At the HSE06 level, rhombohedral ordered AlP0.5As0.5 (space group R-3m) shows a ΔEf of -0.33 eV/atom.
At the rev-vdW-DF2 level, Se substituting for S (site 2 of 3) in NbW2S3Te3 (space group Cm) (1 in 9) (remark: doubtful: it includes the strain energy of another functional's geometry) shows a substitution energy E_sub of 0.59 eV.
According to HISS, a (010)-oriented orthorhombic CaScNi2Al4 surface (space group Amm2) (10.0 Å thick) has a N(E) within ~0.2 eV of EF of 0.408 states/eV per atom.
At the Hartree-Fock level, the C_O defect (1-fold site) in tetragonal lead(II) titanate (1 out of 18) (remark: doubtful: it relaxed to a cell whose proportions differ from the given one's by over 8%) shows a total magnetization of the cell of 2 μB and a maximum atom-resolved spin moment of 1.976 μB.